Simulation summary

| crystal | space group | system | functional | remark | result |
|---|---|---|---|---|---|
| chalcopyrite ZnSiAs2 | #122 | Nb at the Zn position, 1 out of 10 | PBEsol | - | net spin magnetic moment per cell 1 μB; largest local magnetic moment (spin contribution) 0.531 μB |
| gamma-TaNO | - | Pb at the Ta position (next to 4 N and 2 O), 1 out of 16 | optPBE-vdW | doubtful: it includes the strain energy of another functional's geometry | substitution energy E_sub 8.39 eV |
| V2MoAu (110) | #123 | 6.6 Å slab | vdW-DF3-opt1 | doubtful: it includes the strain energy of another functional's geometry | surface energy γ 2.30 J/m² |
| La3ScO6 | #38 | - | LDA | doubtful: it includes the strain energy of another functional's geometry | formation energy -3.68 eV per atom |
| ordered SnSe0.75S1.25 | - | 2D form | HSE06@PBE | doubtful | ionization energy 6.75 eV |
| Co2AgSb4 | #12 | - | HSE06 | - | N(E) within ~0.4 eV of EF 0.318 states/eV per atom |
| In6Ga2As4Sb3P | #42 | - | r2SCAN | - | formation energy -0.31 eV per atom |
| Mg2Co3Ga | - | film with its surfaces parallel to the (10-10) planes, ~8 Å thick, indexed on the ordered crystal's axes, outermost Co replaced by Cu | PBEsol | - | magnetization M 0.44 μB/atom |
| ordered K2.5Li0.5Sb (10-10) | #166 | 8.6 Å slab | PBEsol | - | vacuum work function 2.44 eV |
| MgHfZn2 | #225 | - | r2SCAN | - | N(E) within ~0.2 eV of EF 0.273 states/eV per atom; average vF 6.400 10⁵ m/s |
| NaSe2 | I-42d | Sr substituting for Na (site 1 of 2), 1 in 16 | PET-OMat-S+D3(BJ) (machine-learned potential) | - | substitution energy E_sub -2.13 eV |
| TiRh4Al3 | #123 | neutral Al vacancy (site 3 of 3), 32-atom host supercell, chemical potentials taken from the elemental phases | r2SCAN | - | formation energy 2.03 eV |
| ordered Ga0.375Al0.625As | #6 | neutral As vacancy (site 3 of 8), 32-atom host supercell, chemical potentials taken from the elemental phases | HSE06 | doubtful: it includes the strain energy of another functional's geometry | formation energy 4.39 eV |
| Mg2Mo4Ni5Rh | I4/mmm | - | MACE-MPA-0 (machine-learned potential) | - | polycrystalline shear wave velocity 2.960 km/s; θD from the mean sound velocity 412.6 K |
| ScTiIr (100) | #62 | 9.7 Å slab | PBEsol | - | N(E) within ~0.2 eV of EF 1.153 states/eV per atom |
| IrCo7Ni2 (100) | #12 | 12.5 Å slab | LDA | doubtful: it includes the strain energy of another functional's geometry | surface energy γ 3.56 J/m² |
| LaVO4 | #14 | - | r2SCAN | doubtful: it includes the strain energy of another functional's geometry | formation energy -3.32 eV per atom |
| KGeVCl6 | P312 | - | HSE06 | - | theoretical occupied-unoccupied gap 1.609 eV; largest local magnetic moment (spin contribution) 1.903 μB |
| ZrNbAlC | #164 | - | MACE-MPA-0 (machine-learned potential) | - | formation energy -0.61 eV per atom |
| ZnCd2HgTe4 | #111 | - | vdW-DF-C09 | - | theoretical VBM–CBM gap 0.40 eV |
| Y2FeC2 (010) | #12 | 10.0 Å slab | r²SCAN+rVV10 | - | vacuum work function 3.55 eV |
| Sc4GaC2Sb (11-20) | #187 | 6.6 Å slab | r2SCAN | - | surface energy γ 1.33 J/m² |
| RaSr2S3 | #164 | - | PET-MAD-S 1.6 (machine-learned potential) | - | GH 29.65 GPa; modulus of elasticity (Hill average) 74.61 GPa; elastic constant C11 85.86 GPa; elastic constant C12 30.21 GPa; elastic constant C13 36.63 GPa; elastic constant C33 84.69 GPa |
| Hf3ZrN | #221 | - | PBEsol | - | Poisson's ratio (Hill) 0.269; polycrystalline longitudinal elastic wave velocity vl 4.727 km/s; polycrystalline shear wave velocity 2.656 km/s; θD from the mean sound velocity 336.8 K |
| MgTl2SiTeSe3 | Cm | - | PBEsol | - | polycrystalline longitudinal elastic wave velocity vl 2.654 km/s; polycrystalline shear wave velocity 1.442 km/s; θD from the mean sound velocity 159.8 K |
| Ti2TaSb | P4/mmm | (110) surface, 7.3 Å film | r2SCAN | - | surface energy γ 1.54 J/m² |
| Sc2C (10-10) | #164 | 5.7 Å slab | LDA | doubtful: it includes the strain energy of another functional's geometry | surface energy γ 1.86 J/m² |
| Ba3Nb4O12 | #229 | Sr at the Ba position, 1 out of 6 | LDA | doubtful | N(E) within ~0.4 eV of EF 0.172 states/eV per atom |
| Ba2Se3 | I41md | - | HSE06 | - | theoretical minimum direct band gap 1.654 eV |
| YOs2Si2 (100) | #139 | 8.2 Å slab | HSE06 | - | theoretical VBM–CBM gap 0.00 eV |
| BaPt3 (11-20) | #166 | 9.1 Å slab | PBEsol | - | vacuum work function 3.99 eV |
| La2PbI2 | #164 | 2D form, 3 monolayers | r²SCAN+rVV10 | - | theoretical VBM–CBM gap 0.43 eV |